Relaxed structures from a DFT study of interstitial K in In3AlAs4 (P-43m)

They can include metastable forms and reference structures, such as a clean host or a free molecule. Learned potentials proposed many of the starting structures, and made any amorphous part.

A periodic cell (6 Al, 24 As, 18 In and 1 K atoms, charge +1), relaxed in r2SCAN+rVV10 with forces of up to 0.16 eV/Å left:
49
Lattice="-5.9727 -5.9727 5.9727 -5.9727 5.9727 5.9727 -5.9727 0 -11.9455" pbc="T T T"
As -7.425 1.403 -7.432
In -8.958 -2.988 -6.132
Al -5.912 0.046 -6.041
In -8.961 2.972 -6.01
As -10.564 -4.625 -4.627
As -7.319 -1.376 -4.628
As -10.528 1.45 -4.577
As -4.527 1.408 -4.529
In -12.06 -2.99 -3.02
K -8.935 -3.004 -3.014
In -2.954 -0.024 -3.007
In -8.937 0.124 -3.014
In -11.947 2.985 -3.004
As -13.356 1.401 -1.475
As -10.554 -1.377 -1.392
As -4.486 -1.415 -1.406
As -7.363 1.447 -1.43
As -10.509 4.493 -1.425
Al -11.97 0.033 0.033
Al -5.956 -0.007 -0.013
In -8.93 2.969 0.004
In -8.929 -2.984 0.117
As -13.345 -1.489 1.394
As -10.466 1.4 1.427
As -4.534 1.421 1.404
As -7.38 4.505 1.436
As -7.356 -1.415 1.452
In -2.989 -0.013 2.937
In -11.908 -2.989 2.984
In -5.96 -3.017 2.977
In -14.913 -0.15 2.969
In -8.925 -0.012 3.004
In -5.957 2.947 2.976
In -11.788 2.99 2.992
As -7.396 -4.563 4.514
As -10.482 -1.447 4.532
As -4.561 -1.41 4.494
As -7.386 1.422 4.543
As -4.535 4.513 4.506
As -13.297 1.352 4.596
In -8.951 -3.023 5.94
Al -6.007 5.904 5.907
Al -11.886 -0.067 6.015
Al -5.968 -0.008 5.961
In -8.943 2.954 5.975
As -7.427 -1.426 7.352
As -10.496 1.414 7.405
As -7.405 4.519 7.389
In -8.96 -0.023 8.943

A periodic cell (6 Al, 24 As, 18 In and 1 K atoms, charge -1), relaxed in r2SCAN+rVV10 with forces of up to 0.11 eV/Å left:
49
Lattice="-5.9727 -5.9727 5.9727 -5.9727 5.9727 5.9727 -5.9727 0 -11.9455" pbc="T T T"
As -7.397 1.443 -7.435
As -10.536 4.543 -7.35
In -9.09 -2.709 -6.308
In -8.947 2.971 -5.98
Al -6.047 0.023 -5.944
As -10.483 -4.568 -4.635
As -10.5 1.409 -4.557
As -4.561 1.445 -4.57
As -7.384 -1.428 -4.538
As -13.337 4.524 -4.476
In -11.934 -3.066 -3.107
In -8.93 -0.014 -3.002
In -2.967 0.071 -3.021
In -11.956 2.885 -2.985
In -5.598 -2.744 -2.728
As -10.433 -1.608 -1.562
As -13.371 1.335 -1.461
As -7.393 1.444 -1.442
As -10.677 4.375 -1.263
As -4.311 -1.101 -1.11
Al -11.77 -0.16 -0.164
In -8.899 -3.093 -0.064
Al -0.023 -0.008 0.02
In -8.949 2.904 0.045
Al -6.005 0.1 0.098
As -7.417 -1.474 1.374
As -13.386 -1.443 1.417
As -10.473 1.325 1.41
As -4.569 1.544 1.464
As -7.435 4.523 1.458
K -13.453 1.624 1.568
In -5.996 -3.002 2.939
In -2.984 0.068 2.915
In -11.952 -2.975 2.964
In -8.933 -0.065 2.969
In -5.992 3.027 3.055
In -15.145 -0.209 3.163
As -4.78 -1.185 4.343
As -7.377 -4.532 4.535
As -10.536 -1.427 4.532
As -13.318 1.339 4.527
As -7.476 1.456 4.551
In -8.982 -2.987 5.911
Al -11.967 -0.037 6.009
Al -6.064 0.066 5.99
In -8.945 3.001 6.051
As -7.425 -1.461 7.368
As -10.507 1.389 7.418
In -8.965 -0.077 8.96

A periodic cell (6 Al, 24 As, 18 In and 1 K atoms, atomic moments summing to 0.5 μB), relaxed in r2SCAN+rVV10:
49
Lattice="-5.9727 -5.9727 5.9727 -5.9727 5.9727 5.9727 -5.9727 0 -11.9455" pbc="T T T"
As -7.402 1.437 -7.426
As -10.526 4.545 -7.372
In -9.12 -2.781 -6.226
In -8.959 2.969 -5.988
Al -6.031 0.031 -5.943
As -10.501 -4.573 -4.595
As -10.513 1.424 -4.554
As -4.546 1.434 -4.556
As -7.404 -1.422 -4.549
As -13.344 4.546 -4.508
In -11.954 -3.046 -3.075
In -8.942 0.005 -3.01
In -2.955 0.05 -3.01
In -11.965 2.926 -2.998
In -5.659 -2.784 -2.782
As -10.449 -1.559 -1.546
As -13.397 1.383 -1.469
As -7.39 1.433 -1.449
As -10.651 4.394 -1.273
As -4.374 -1.199 -1.197
Al -11.8 -0.14 -0.142
In -8.922 -3.052 -0.033
Al -0.012 0.001 -0.002
In -8.921 2.919 0.043
Al -6 0.079 0.077
As -13.381 -1.467 1.423
As -7.417 -1.451 1.392
As -10.463 1.353 1.42
As -4.558 1.514 1.451
As -7.412 4.533 1.45
K -13.455 1.581 1.563
In -5.999 -3.004 2.933
In -2.976 0.058 2.924
In -11.933 -2.987 2.977
In -8.938 -0.052 2.989
In -5.98 3.017 3.034
In -15.111 -0.221 3.16
As -4.708 -1.257 4.384
As -7.381 -4.524 4.536
As -10.531 -1.426 4.54
As -13.339 1.377 4.543
As -7.449 1.452 4.543
In -8.974 -2.981 5.93
Al -11.958 -0.019 5.996
Al -6.04 0.052 5.986
In -8.932 2.987 6.039
As -7.416 -1.448 7.374
As -10.509 1.406 7.406
In -8.975 -0.055 8.945

A periodic cell (6 Al, 24 As, 18 In and 1 K atoms, charge +1), relaxed in r2SCAN+rVV10:
49
Lattice="-5.9727 -5.9727 5.9727 -5.9727 5.9727 5.9727 -5.9727 0 -11.9455" pbc="T T T"
As -7.398 1.428 -7.401
Al -5.982 0.015 -5.968
In -8.953 2.968 -5.978
In -8.926 -3.012 -5.934
As -10.489 -4.54 -4.516
As -7.406 -1.411 -4.542
As -4.561 1.447 -4.549
As -10.526 1.45 -4.546
In -5.987 -2.948 -2.969
In -3.029 -0.017 -3.018
In -8.924 0.063 -3.018
In -11.942 3 -2.987
In -6.023 3.001 -3.045
In -11.75 -2.788 -2.817
As -4.565 -1.406 -1.425
As -13.382 1.451 -1.448
As -7.401 1.476 -1.437
As -10.539 4.566 -1.434
As -10.403 -1.265 -1.303
In -8.948 -2.983 0.04
Al -6 0.02 -0.017
Al -11.981 0.074 0.039
In -8.984 3.016 -0.032
As -13.412 -1.402 1.4
As -7.403 -1.403 1.433
As -4.576 1.427 1.411
As -10.537 1.505 1.428
As -7.429 4.559 1.404
In -8.952 0.073 2.926
In -6.019 2.982 2.934
In -6.019 -3.006 2.954
In -14.933 -0.007 3.005
In -3.181 -0.201 3.158
As -10.657 -1.266 4.4
As -7.458 -4.544 4.489
As -13.41 1.473 4.532
As -7.421 1.455 4.528
As -4.495 4.48 4.453
As -4.69 -1.548 4.687
In -9.166 -2.808 5.751
In -8.989 2.991 5.947
Al -5.88 5.864 5.856
Al -12.01 0.063 5.983
Al -6.031 0.055 6.007
As -7.429 -1.404 7.398
As -10.532 1.447 7.391
As -7.434 4.507 7.405
K -7.529 -4.418 7.506
In -8.96 0.042 8.935

A periodic cell (6 Al, 24 As, 18 In and 1 K atoms, charge +1), relaxed in r2SCAN+rVV10:
49
Lattice="-5.9727 -5.9727 5.9727 -5.9727 5.9727 5.9727 -5.9727 0 -11.9455" pbc="T T T"
As -7.404 1.431 -7.413
As -10.52 4.546 -7.395
In -9.144 -2.825 -6.186
In -8.97 2.971 -5.996
Al -6.011 0.034 -5.935
As -10.528 -4.567 -4.558
As -10.51 1.426 -4.551
As -7.405 -1.426 -4.541
As -4.532 1.43 -4.544
As -13.353 4.55 -4.534
In -11.973 -3.017 -3.034
In -8.94 0.017 -3.007
In -2.934 0.041 -3.015
In -11.97 2.943 -3.013
In -5.755 -2.819 -2.811
As -10.449 -1.516 -1.518
As -13.411 1.408 -1.478
As -7.391 1.428 -1.444
As -4.413 -1.287 -1.301
As -10.641 4.405 -1.283
Al -11.835 -0.132 -0.116
In -8.93 -3.024 -0.004
Al -0.008 0.001 -0.014
Al -5.99 0.052 0.044
In -8.906 2.94 0.043
As -13.383 -1.491 1.435
As -7.417 -1.425 1.405
As -4.544 1.482 1.431
As -7.386 4.54 1.437
As -10.469 1.409 1.458
K -13.482 1.532 1.536
In -6.001 -2.997 2.932
In -2.962 0.049 2.931
In -11.919 -2.997 2.991
In -8.94 -0.03 3.008
In -5.967 3.001 3.009
In -15.104 -0.227 3.157
As -4.666 -1.289 4.406
As -7.382 -4.519 4.538
As -10.518 -1.427 4.543
As -13.351 1.403 4.548
As -7.42 1.451 4.538
In -8.963 -2.978 5.945
Al -11.934 -0.007 5.984
Al -6.018 0.043 5.989
In -8.927 2.974 6.017
As -7.41 -1.436 7.381
As -10.51 1.425 7.4
In -8.981 -0.038 8.933

A periodic cell (12 Al, 48 As, 36 In and 1 K atoms, charge +1), relaxed in r2SCAN+rVV10:
97
Lattice="5.9727 11.9455 5.9727 5.9727 5.9727 -11.9455 -5.9727 11.9455 -5.9727" pbc="T T T"
As 1.403 16.453 -13.353
Al 0.003 11.952 -11.952
In 3 14.921 -11.938
Al -0.003 17.922 -11.948
In 2.992 20.915 -11.796
As 4.501 10.549 -10.547
As 1.428 13.379 -10.526
As -1.428 16.498 -10.525
As 4.548 16.482 -10.511
As 1.406 19.329 -10.485
As 4.572 22.5 -10.477
In 0.003 8.969 -8.966
In 5.82 8.966 -8.966
In 2.97 11.966 -8.953
In 0.016 14.95 -8.984
In 3.01 17.92 -8.958
In 5.954 26.865 -8.97
In 5.967 14.944 -8.944
In 5.99 20.904 -8.947
In 2.975 23.911 -8.94
As 4.502 7.385 -7.38
As 1.425 10.525 -7.406
As -1.401 13.358 -7.45
As 4.533 13.39 -7.403
As 1.444 16.497 -7.422
As 7.401 16.498 -7.401
As 4.554 19.353 -7.403
As 1.43 22.469 -7.396
As 7.404 22.475 -7.405
As 4.541 25.326 -7.394
As 7.335 10.593 -7.337
In -2.986 14.939 -6.134
In 2.985 2.995 -5.975
Al 0 5.979 -5.975
In 2.968 8.976 -5.963
Al 0.003 11.95 -5.98
In 8.937 14.94 -5.962
In 2.997 14.957 -5.984
Al 5.977 17.925 -5.974
Al 0.059 17.975 -6.031
In 3.006 20.921 -5.983
In 8.944 20.898 -5.992
Al 5.923 12.001 -5.922
As 1.424 7.407 -4.55
As -1.402 10.481 -4.576
As -4.612 13.308 -4.618
As 1.467 13.357 -4.573
As -1.355 16.566 -4.619
As 1.456 19.365 -4.559
As 4.558 22.47 -4.555
As 4.53 10.524 -4.537
As 7.392 13.392 -4.523
As 4.555 16.496 -4.549
As 10.5 16.483 -4.543
As 7.399 19.354 -4.547
In -2.985 5.977 -2.991
In 2.998 5.995 -3.01
In 0.013 8.95 -2.979
In 5.968 8.985 -2.983
In -2.984 11.796 -2.99
In 2.995 11.946 -2.97
K -2.983 14.936 -2.993
In 0.158 14.943 -2.986
In 5.968 14.948 -2.973
In 3.012 17.94 -3.004
In 8.938 17.911 -2.995
In 0.017 20.914 -3.014
In 2.984 23.884 -3.014
As 1.404 4.576 -1.478
As 1.436 22.456 -1.451
As -1.428 7.402 -1.434
As 4.549 7.418 -1.447
As 1.441 10.51 -1.431
As -1.357 13.313 -1.363
As 4.548 13.379 -1.425
As 1.476 16.527 -1.406
As 7.396 16.496 -1.421
As -1.4 19.394 -1.407
As 4.558 19.354 -1.437
Al -0.002 5.978 -0.008
In 3.008 8.971 -0.013
Al 0.055 11.901 0.049
Al 5.976 11.952 -0.001
In 3.005 14.93 0.012
Al 0.007 17.928 0.001
In 2.981 20.891 -0.023
As 1.404 7.445 1.398
As 4.55 10.525 1.423
As 1.444 13.381 1.438
As 7.403 13.381 1.422
As 4.546 16.503 1.425
As 1.431 19.352 1.427
In 2.991 6.133 2.98
In 2.987 11.942 2.982
In 5.958 14.926 2.965
As 4.532 13.376 4.527
Al 5.922 11.894 5.916

A periodic cell (6 Al, 24 As, 18 In and 1 K atoms, charge +1), relaxed in r2SCAN+rVV10:
49
Lattice="-5.9727 -5.9727 5.9727 -5.9727 5.9727 5.9727 -5.9727 0 -11.9455" pbc="T T T"
As -7.411 1.472 -7.458
In -8.962 3.061 -6.085
In -8.994 -2.982 -6.035
Al -6.043 -0.008 -6.046
As -10.664 1.6 -4.729
As -10.536 -4.525 -4.597
As -7.446 -1.425 -4.614
As -4.691 1.318 -4.452
In -9.161 0.227 -3.219
In -11.968 -2.968 -3.072
In -2.958 -0.005 -2.98
In -12.01 3.071 -3.02
K -7.528 -1.512 -1.592
As -10.553 -1.427 -1.504
As -4.518 -1.439 -1.469
As -13.403 1.464 -1.504
As -7.432 1.497 -1.497
As -10.538 4.587 -1.485
Al -12.005 -0.014 -0.116
In -8.958 3.058 -0.079
In -9.157 -3.158 0.138
Al -5.878 0.135 0.074
As -10.412 1.315 1.233
As -13.405 -1.394 1.367
As -7.41 -1.448 1.416
As -1.473 -1.378 1.376
As -7.42 4.579 1.38
As -4.496 1.541 1.458
In -11.757 2.832 2.754
In -14.953 0.031 2.929
In -5.957 -2.979 2.954
In -11.988 -2.905 2.952
In -8.943 -0.013 2.957
In -2.992 0.023 2.969
In -6.006 3.055 2.963
As -7.409 -4.504 4.506
As -10.53 -1.395 4.499
As -4.557 -1.403 4.497
As -13.386 1.435 4.486
As -7.433 1.469 4.472
Al -5.994 -5.94 5.932
In -8.953 -2.936 5.908
Al -11.966 0.023 5.921
Al -6.029 0.015 5.875
In -8.964 2.988 5.951
As -7.416 -1.389 7.346
As -10.538 1.447 7.346
In -8.979 0.038 8.886
As -10.539 -1.358 10.452

A periodic cell (6 Al, 24 As, 18 In and 1 K atoms, charge +1), relaxed in HSE06:
49
Lattice="-5.9727 -5.9727 5.9727 -5.9727 5.9727 5.9727 -5.9727 0 -11.9455" pbc="T T T"
As -7.425 1.403 -7.432
In -8.958 -2.988 -6.132
Al -5.912 0.046 -6.041
In -8.961 2.972 -6.01
As -10.564 -4.625 -4.627
As -7.319 -1.376 -4.628
As -10.528 1.45 -4.577
As -4.527 1.408 -4.529
In -12.06 -2.99 -3.02
K -8.935 -3.004 -3.014
In -2.954 -0.024 -3.007
In -8.937 0.124 -3.014
In -11.947 2.985 -3.004
As -13.356 1.401 -1.475
As -10.554 -1.377 -1.392
As -4.486 -1.415 -1.406
As -7.363 1.447 -1.43
As -10.509 4.493 -1.425
Al -11.97 0.033 0.033
Al -5.956 -0.007 -0.013
In -8.93 2.969 0.004
In -8.929 -2.984 0.117
As -13.345 -1.489 1.394
As -10.466 1.4 1.427
As -4.534 1.421 1.404
As -7.38 4.505 1.436
As -7.356 -1.415 1.452
In -2.989 -0.013 2.937
In -11.908 -2.989 2.984
In -5.96 -3.017 2.977
In -14.913 -0.15 2.969
In -8.925 -0.012 3.004
In -5.957 2.947 2.976
In -11.788 2.99 2.992
As -7.396 -4.563 4.514
As -10.482 -1.447 4.532
As -4.561 -1.41 4.494
As -7.386 1.422 4.543
As -4.535 4.513 4.506
As -13.297 1.352 4.596
In -8.951 -3.023 5.94
Al -6.007 5.904 5.907
Al -11.886 -0.067 6.015
Al -5.968 -0.008 5.961
In -8.943 2.954 5.975
As -7.427 -1.426 7.352
As -10.496 1.414 7.405
As -7.405 4.519 7.389
In -8.96 -0.023 8.943

A periodic cell (6 Al, 24 As, 18 In and 1 K atoms, net moment 1 μB), relaxed in HSE06:
49
Lattice="-5.9727 -5.9727 5.9727 -5.9727 5.9727 5.9727 -5.9727 0 -11.9455" pbc="T T T"
As -7.417 1.406 -7.431
In -8.968 -2.971 -6.124
Al -11.93 -0.007 -5.98
Al -5.915 0.034 -6.034
In -8.96 2.977 -6.02
As -10.56 -4.641 -4.625
As -7.319 -1.369 -4.623
As -10.521 1.453 -4.573
As -4.526 1.425 -4.536
In -12.064 -2.979 -3.022
K -8.939 -3.022 -3.004
In -14.92 -0.017 -2.993
In -2.964 -0.015 -3.013
In -8.944 0.11 -3.007
In -11.952 3.002 -3.019
As -13.357 1.424 -1.47
As -10.566 -1.368 -1.38
As -4.486 -1.421 -1.407
As -7.366 1.449 -1.434
As -10.516 4.485 -1.418
Al -11.974 0.03 0.031
Al -5.962 -0.007 -0.02
In -8.926 2.976 0.011
In -8.916 -2.97 0.115
As -13.345 -1.493 1.389
As -10.469 1.407 1.424
As -4.534 1.422 1.4
As -7.379 4.507 1.444
As -7.354 -1.413 1.459
In -2.982 -0.002 2.939
In -11.905 -2.977 2.988
In -5.956 -3.029 2.972
In -14.915 -0.192 2.97
In -8.931 -0.002 2.999
In -5.958 2.933 2.973
In -11.79 2.993 2.994
As -7.393 -4.565 4.511
As -10.473 -1.449 4.535
As -4.56 -1.409 4.486
As -7.386 1.421 4.546
As -4.535 4.509 4.498
As -13.295 1.333 4.593
In -8.944 -3.036 5.937
Al -5.999 5.907 5.908
Al -11.888 -0.065 6.009
In -8.947 2.938 5.976
As -7.428 -1.426 7.349
As -10.495 1.407 7.408
As -7.415 4.523 7.379

A periodic cell (6 Al, 24 As, 18 In and 1 K atoms, charge -1), relaxed in HSE06:
49
Lattice="-5.9727 -5.9727 5.9727 -5.9727 5.9727 5.9727 -5.9727 0 -11.9455" pbc="T T T"
Al -5.983 0.012 -11.933
As -7.38 -1.428 -10.464
As -7.427 1.474 -7.473
As -10.523 4.562 -7.351
In -9.124 -2.795 -6.165
Al -6.077 0.049 -5.986
In -8.974 2.965 -5.97
As -10.436 -4.61 -4.597
As -7.476 -1.359 -4.621
As -10.569 1.443 -4.557
As -4.564 1.418 -4.57
In -11.955 -3.084 -3.154
In -8.983 0.008 -3.039
In -2.997 0.047 -2.97
In -11.973 2.958 -2.966
As -10.468 -1.625 -1.623
As -13.406 1.396 -1.451
As -7.409 1.436 -1.489
As -10.621 4.432 -1.29
As -4.246 -1.002 -0.937
Al -11.811 -0.237 -0.2
In -8.928 -3.076 -0.058
In -8.959 2.876 0.036
Al -6.061 0.107 0.106
As -10.395 1.106 1.227
As -13.397 -1.455 1.421
As -7.422 -1.496 1.402
As -4.631 1.55 1.504
As -7.482 4.497 1.488
K -13.258 1.692 1.633
In -5.993 -3.021 2.931
In -3.013 0.064 2.91
In -11.942 -2.994 2.951
In -8.966 -0.109 2.973
In -6.016 3.048 3.093
In -11.255 3.37 3.091
In -15.012 -0.161 3.21
As -4.69 -1.3 4.392
As -7.382 -4.51 4.545
As -7.498 1.436 4.534
As -10.567 -1.443 4.552
As -13.275 1.412 4.553
In -9.018 -3.01 5.944
Al -12.025 -0.052 6.019
Al -6.062 0.041 5.962
In -8.956 2.968 6.069
As -7.442 -1.459 7.356
As -10.528 1.363 7.417
In -8.966 -0.049 8.957

A periodic cell (6 Al, 24 As, 18 In and 1 K atoms, net moment 1 μB), relaxed in HSE06:
49
Lattice="-5.9727 -5.9727 5.9727 -5.9727 5.9727 5.9727 -5.9727 0 -11.9455" pbc="T T T"
As -7.404 1.443 -7.43
As -10.517 4.545 -7.372
In -9.124 -2.785 -6.213
In -8.957 2.969 -5.982
Al -6.035 0.032 -5.943
As -10.491 -4.578 -4.592
As -7.413 -1.423 -4.556
As -10.515 1.428 -4.551
As -4.546 1.434 -4.554
As -13.345 4.548 -4.511
In -11.951 -3.048 -3.079
In -8.943 0.006 -3.014
In -2.955 0.049 -3.007
In -11.97 2.93 -2.998
In -5.651 -2.778 -2.787
As -10.449 -1.56 -1.551
As -13.405 1.393 -1.467
As -7.392 1.433 -1.452
As -10.65 4.394 -1.276
As -4.37 -1.196 -1.19
Al -11.801 -0.142 -0.145
In -8.923 -3.052 -0.033
Al -0.007 0.004 -0.004
In -8.923 2.916 0.042
Al -5.999 0.082 0.079
As -13.383 -1.464 1.427
As -7.418 -1.451 1.395
As -10.461 1.343 1.412
As -4.556 1.515 1.456
As -7.416 4.526 1.453
K -13.442 1.58 1.564
In -6.003 -3.006 2.929
In -2.975 0.058 2.927
In -11.936 -2.989 2.975
In -8.94 -0.051 2.987
In -5.979 3.018 3.037
In -15.104 -0.22 3.165
As -4.701 -1.27 4.385
As -7.385 -4.522 4.536
As -10.533 -1.427 4.536
As -13.343 1.378 4.54
As -7.447 1.45 4.541
In -8.976 -2.98 5.932
Al -11.965 -0.021 5.994
Al -6.038 0.049 5.986
In -8.93 2.986 6.04
As -7.419 -1.45 7.377
As -10.511 1.407 7.403
In -8.976 -0.048 8.943

A periodic cell (6 Al, 24 As, 18 In and 1 K atoms, charge +1), relaxed in DD-RSH-CAM with forces of up to 0.12 eV/Å left:
49
Lattice="-5.9727 -5.9727 5.9727 -5.9727 5.9727 5.9727 -5.9727 0 -11.9455" pbc="T T T"
As -7.425 1.403 -7.432
In -8.958 -2.988 -6.132
Al -5.912 0.046 -6.041
In -8.961 2.972 -6.01
As -10.564 -4.625 -4.627
As -7.319 -1.376 -4.628
As -10.528 1.45 -4.577
As -4.527 1.408 -4.529
In -12.06 -2.99 -3.02
K -8.935 -3.004 -3.014
In -2.954 -0.024 -3.007
In -8.937 0.124 -3.014
In -11.947 2.985 -3.004
As -13.356 1.401 -1.475
As -10.554 -1.377 -1.392
As -4.486 -1.415 -1.406
As -7.363 1.447 -1.43
As -10.509 4.493 -1.425
Al -11.97 0.033 0.033
Al -5.956 -0.007 -0.013
In -8.93 2.969 0.004
In -8.929 -2.984 0.117
As -13.345 -1.489 1.394
As -10.466 1.4 1.427
As -4.534 1.421 1.404
As -7.38 4.505 1.436
As -7.356 -1.415 1.452
In -2.989 -0.013 2.937
In -11.908 -2.989 2.984
In -5.96 -3.017 2.977
In -14.913 -0.15 2.969
In -8.925 -0.012 3.004
In -5.957 2.947 2.976
In -11.788 2.99 2.992
As -7.396 -4.563 4.514
As -10.482 -1.447 4.532
As -4.561 -1.41 4.494
As -7.386 1.422 4.543
As -4.535 4.513 4.506
As -13.297 1.352 4.596
In -8.951 -3.023 5.94
Al -6.007 5.904 5.907
Al -11.886 -0.067 6.015
Al -5.968 -0.008 5.961
In -8.943 2.954 5.975
As -7.427 -1.426 7.352
As -10.496 1.414 7.405
As -7.405 4.519 7.389
In -8.96 -0.023 8.943

A periodic cell (6 Al, 24 As, 18 In and 1 K atoms, net moment 1 μB), relaxed in DD-RSH-CAM:
49
Lattice="-5.9727 -5.9727 5.9727 -5.9727 5.9727 5.9727 -5.9727 0 -11.9455" pbc="T T T"
As -7.413 1.405 -7.427
In -8.968 -2.972 -6.127
Al -11.931 -0.005 -5.98
Al -5.917 0.031 -6.033
In -8.961 2.978 -6.019
As -10.561 -4.639 -4.625
As -7.319 -1.372 -4.624
As -10.524 1.451 -4.575
As -4.531 1.419 -4.539
In -12.064 -2.978 -3.024
K -8.939 -3.023 -3.005
In -14.92 -0.015 -2.992
In -2.963 -0.013 -3.013
In -8.943 0.108 -3.007
In -11.953 3.001 -3.018
As -13.352 1.418 -1.466
As -10.566 -1.371 -1.379
As -4.487 -1.416 -1.405
As -7.364 1.447 -1.432
As -10.52 4.488 -1.415
Al -11.971 0.026 0.03
Al -5.961 -0.005 -0.021
In -8.926 2.977 0.011
In -8.917 -2.971 0.118
As -13.341 -1.491 1.387
As -10.472 1.405 1.421
As -4.535 1.419 1.399
As -7.376 4.51 1.442
As -7.349 -1.408 1.456
In -2.981 -0.003 2.94
In -11.903 -2.978 2.988
In -5.957 -3.028 2.973
In -14.916 -0.192 2.97
In -8.933 -0.003 2.999
In -5.958 2.933 2.973
In -11.789 2.994 2.995
As -7.39 -4.567 4.514
As -10.477 -1.446 4.539
As -4.564 -1.404 4.488
As -7.384 1.418 4.547
As -4.537 4.514 4.501
As -13.295 1.334 4.594
In -8.944 -3.036 5.938
Al -5.998 5.908 5.909
Al -11.89 -0.064 6.008
In -8.947 2.937 5.975
As -7.427 -1.421 7.346
As -10.499 1.405 7.405
As -7.411 4.525 7.375

A periodic cell (6 Al, 24 As, 18 In and 1 K atoms, charge -1), relaxed in DD-RSH-CAM:
49
Lattice="-5.9727 -5.9727 5.9727 -5.9727 5.9727 5.9727 -5.9727 0 -11.9455" pbc="T T T"
As -7.41 1.504 -7.455
As -10.541 4.532 -7.36
In -9.186 -2.894 -6.172
Al -6.04 0.069 -5.988
Al -11.934 -5.966 -5.933
In -8.976 2.979 -5.948
As -7.594 -1.302 -4.713
As -10.434 -4.637 -4.52
As -10.552 1.43 -4.528
As -4.527 1.396 -4.518
In -11.946 -3.036 -3.122
In -8.984 0.001 -2.967
In -12.027 2.947 -3.005
In -14.939 -0.037 -2.94
In -3.022 -0.022 -2.816
As -10.476 -1.594 -1.527
As -7.336 1.395 -1.485
As -13.395 1.389 -1.397
As -4.657 -1.453 -1.279
As -10.648 4.398 -1.308
Al -11.827 -0.207 -0.086
In -8.912 -3.098 -0.015
In -8.863 2.906 -0.011
Al -5.996 0.014 0.072
As -10.39 1.22 1.308
As -7.454 -1.455 1.42
As -1.461 -1.42 1.434
As -13.419 -1.434 1.468
As -4.571 1.47 1.468
As -7.447 4.508 1.539
K -13.286 1.746 1.754
In -11.003 3.903 2.09
In -11.913 -2.98 2.944
In -6.031 -3.024 2.917
In -8.99 -0.089 3.036
In -2.989 0.046 2.975
In -5.997 2.97 3.053
In -14.97 -0.17 3.323
As -4.703 -1.329 4.412
As -7.375 -4.514 4.599
As -10.582 -1.444 4.598
As -13.238 1.404 4.612
As -7.474 1.429 4.564
In -8.994 -2.981 5.976
Al -6.037 0.041 5.985
In -9.019 2.98 6.009
Al -12.013 -0.056 6.08
As -7.431 -1.421 7.387
As -10.511 1.37 7.447

A periodic cell (6 Al, 24 As, 18 In and 1 K atoms, net moment 1 μB), relaxed in DD-RSH-CAM:
49
Lattice="-5.9727 -5.9727 5.9727 -5.9727 5.9727 5.9727 -5.9727 0 -11.9455" pbc="T T T"
As -7.4 1.439 -7.424
As -10.519 4.548 -7.368
In -9.125 -2.785 -6.217
In -8.955 2.971 -5.982
Al -6.036 0.028 -5.938
As -10.488 -4.579 -4.596
As -7.408 -1.431 -4.551
As -10.516 1.425 -4.556
As -4.55 1.432 -4.558
As -13.34 4.551 -4.514
In -11.949 -3.053 -3.078
In -8.943 0.006 -3.012
In -2.957 0.048 -3.009
In -11.969 2.927 -2.998
In -5.646 -2.781 -2.789
As -10.451 -1.56 -1.549
As -13.404 1.39 -1.461
As -7.389 1.431 -1.45
As -10.656 4.391 -1.269
As -4.376 -1.194 -1.188
Al -11.8 -0.139 -0.146
In -8.921 -3.055 -0.036
In -8.923 2.915 0.043
Al -6.002 0.082 0.08
As -13.38 -1.455 1.424
As -7.418 -1.451 1.391
As -10.468 1.344 1.414
As -7.413 4.531 1.448
As -4.559 1.513 1.452
K -13.445 1.579 1.562
In -6.003 -3.006 2.931
In -2.973 0.059 2.925
In -11.938 -2.987 2.973
In -8.94 -0.052 2.989
In -5.978 3.021 3.035
In -15.107 -0.221 3.167
As -4.707 -1.259 4.386
As -7.384 -4.527 4.54
As -10.538 -1.423 4.538
As -13.335 1.381 4.531
As -7.444 1.45 4.541
In -8.976 -2.978 5.93
Al -5.978 -5.968 5.969
Al -11.965 -0.017 5.991
Al -6.041 0.051 5.988
In -8.93 2.986 6.041
As -7.415 -1.45 7.377
As -10.514 1.404 7.402
In -8.975 -0.05 8.945

A periodic cell (6 Al, 24 As and 18 In atoms), relaxed in HSE06 with forces of up to 0.20 eV/Å left:
48
Lattice="-5.9727 -5.9727 5.9727 -5.9727 5.9727 5.9727 -5.9727 0 -11.9455" pbc="T T T"
As -7.41 -1.425 -10.504
In -8.961 0.012 -8.952
As -10.518 -1.411 -7.397
As -7.403 1.441 -7.395
Al -11.957 -5.954 -5.957
In -8.955 -2.978 -5.963
Al -11.948 0.017 -5.961
Al -5.973 0.016 -5.958
In -8.961 2.995 -5.966
As -10.512 -4.531 -4.529
As -13.376 -1.419 -4.532
As -7.402 -1.419 -4.528
As -10.514 1.445 -4.527
As -4.542 1.447 -4.523
In -11.943 -2.976 -2.979
In -5.969 -2.967 -2.969
In -14.936 0.005 -2.976
In -8.961 0.009 -2.976
In -2.991 0.003 -2.977
In -11.945 3.002 -2.975
As -16.493 -1.411 -1.41
As -10.515 -1.421 -1.424
As -4.531 -1.404 -1.398
As -13.378 1.44 -1.426
As -7.411 1.447 -1.423
As -10.517 4.55 -1.414
In -8.963 -2.978 0.009
Al -11.949 0.014 0.011
Al -5.986 0.018 0.018
In -8.965 2.993 0.015
As -13.38 -1.42 1.441
As -7.413 -1.422 1.445
As -10.521 1.443 1.448
As -4.553 1.446 1.449
As -7.405 4.552 1.442
In -11.948 -2.971 3.001
In -5.976 -2.97 2.999
In -14.93 0.01 2.999
In -8.966 0.009 2.998
In -5.975 3.007 3.005
As -7.411 -4.527 4.546
As -7.405 1.442 4.548
As -10.515 -1.419 4.557
As -13.374 1.447 4.552
In -8.964 -2.979 5.988
Al -11.949 0.013 5.987
In -8.964 2.988 5.981
As -10.519 1.444 7.421
